initially bare Mo(110), after adsorbing 1.2 N per nm², 0.84 nm² cell
functional: r2SCAN+rVV10
remark: from a provisional projection
mean ICOHP of the intact back bonds to Mo before the modification (surface Mo bonded to 1 N of the added atoms): -2.27 eV
mean ICOHP of the intact back bonds to Mo after the modification (surface Mo bonded to 1 N of the added atoms): -1.98 eV

F/ML-MoS2 at 1.4 F per nm², 1.40 nm² cell
functional: r2SCAN+rVV10
remark: from a provisional projection
mean ICOHP of the intact back bonds to Mo before the modification (surface S bonded to 2 F of the added atoms): -3.46 eV
mean ICOHP of the intact back bonds to Mo after the modification (surface S bonded to 2 F of the added atoms): -3.31 eV